Simulation summary

1. Pd4Cu5Ge [P-1]: r2SCAN σ<sub>abs</sub>/V for a small spherical nanoparticle in water at λ = 400–700 nm 20 μm²/μm³, σ<sub>abs</sub>/V for a small spherical nanoparticle in water at λ = 700–1350 nm 4.5 μm²/μm³
2. orthorhombic YSc<sub>2</sub>Pt [Cmcm]: r2SCAN σ<sub>abs</sub>/V for a small spherical nanoparticle in water at λ = 400–700 nm 22 μm²/μm³, σ<sub>abs</sub>/V for a small spherical nanoparticle in water at λ = 700–1350 nm 6.0 μm²/μm³
3. tetragonal Zr<sub>3</sub>Ru<sub>2</sub>Cu [P4/mmm]: r2SCAN σ<sub>abs</sub>/V for a small spherical nanoparticle in water at λ = 400–700 nm 14 μm²/μm³, σ<sub>abs</sub>/V for a small spherical nanoparticle in water at λ = 700–1350 nm 4.3 μm²/μm³
4. tetragonal HfZr<sub>2</sub>Si<sub>2</sub> [P4/mbm]: r2SCAN σ<sub>abs</sub>/V for a small spherical nanoparticle in water at λ = 400–700 nm 14 μm²/μm³, σ<sub>abs</sub>/V for a small spherical nanoparticle in water at λ = 700–1350 nm 6.1 μm²/μm³
5. orthorhombic Ta<sub>3</sub>Rh<sub>2</sub>Pt<sub>3</sub> [Immm]: r2SCAN σ<sub>abs</sub>/V for a small spherical nanoparticle in water at λ = 400–700 nm 10 μm²/μm³, σ<sub>abs</sub>/V for a small spherical nanoparticle in water at λ = 700–1350 nm 4.9 μm²/μm³
6. rhombohedral Sr<sub>4</sub>InGa<sub>2</sub> [R-3m]: r2SCAN σ<sub>abs</sub>/V for a small spherical nanoparticle in water at λ = 400–700 nm 31 μm²/μm³, σ<sub>abs</sub>/V for a small spherical nanoparticle in water at λ = 700–1350 nm 5.4 μm²/μm³
7. orthorhombic Ca<sub>3</sub>Pd<sub>2</sub>Au<sub>9</sub> [Immm]: r2SCAN σ<sub>abs</sub>/V for a small spherical nanoparticle in water at λ = 400–700 nm 22 μm²/μm³, σ<sub>abs</sub>/V for a small spherical nanoparticle in water at λ = 700–1350 nm 6.6 μm²/μm³
8. hexagonal ZnHf<sub>3</sub>N<sub>2</sub> [P6<sub>3</sub>/mmc]: r2SCAN σ<sub>abs</sub>/V for a small spherical nanoparticle in water at λ = 400–700 nm 19 μm²/μm³, σ<sub>abs</sub>/V for a small spherical nanoparticle in water at λ = 700–1350 nm 5.5 μm²/μm³
9. Sc8AsSe4S3 [R-3m]: r2SCAN σ<sub>abs</sub>/V for a small spherical nanoparticle in water at λ = 400–700 nm 29 μm²/μm³, σ<sub>abs</sub>/V for a small spherical nanoparticle in water at λ = 700–1350 nm 10 μm²/μm³
10. orthorhombic PtCuAg<sub>2</sub> [Pmm2]: r2SCAN σ<sub>abs</sub>/V for a small spherical nanoparticle in water at λ = 400–700 nm 21 μm²/μm³, σ<sub>abs</sub>/V for a small spherical nanoparticle in water at λ = 700–1350 nm 5.1 μm²/μm³
11. monoclinic ordered IrSn<sub>0.75</sub>Si<sub>0.25</sub> [Pm]: r2SCAN σ<sub>abs</sub>/V for a small spherical nanoparticle in water at λ = 400–700 nm 16 μm²/μm³, σ<sub>abs</sub>/V for a small spherical nanoparticle in water at λ = 700–1350 nm 5.7 μm²/μm³
12. monoclinic ScTiMo<sub>2</sub>C<sub>3</sub> [Cm]: r2SCAN σ<sub>abs</sub>/V for a small spherical nanoparticle in water at λ = 400–700 nm 14 μm²/μm³, σ<sub>abs</sub>/V for a small spherical nanoparticle in water at λ = 700–1350 nm 5.3 μm²/μm³
13. orthorhombic La<sub>3</sub>NiRh<sub>2</sub>In<sub>2</sub>Sn [Amm2]: r2SCAN σ<sub>abs</sub>/V for a small spherical nanoparticle in water at λ = 400–700 nm 15 μm²/μm³, σ<sub>abs</sub>/V for a small spherical nanoparticle in water at λ = 700–1350 nm 5.0 μm²/μm³
14. monoclinic PdAu<sub>2</sub>Ga<sub>4</sub> [C2/m]: r2SCAN σ<sub>abs</sub>/V for a small spherical nanoparticle in water at λ = 400–700 nm 13 μm²/μm³, σ<sub>abs</sub>/V for a small spherical nanoparticle in water at λ = 700–1350 nm 3.2 μm²/μm³
15. Na3PdH4 [Pmn21]: r2SCAN σ<sub>abs</sub>/V for a small spherical nanoparticle in water at λ = 400–700 nm 22 μm²/μm³, σ<sub>abs</sub>/V for a small spherical nanoparticle in water at λ = 700–1350 nm 10 μm²/μm³
16. Ca3Pd2In9 [Immm]: r2SCAN σ<sub>abs</sub>/V for a small spherical nanoparticle in water at λ = 400–700 nm 14 μm²/μm³, σ<sub>abs</sub>/V for a small spherical nanoparticle in water at λ = 700–1350 nm 4.0 μm²/μm³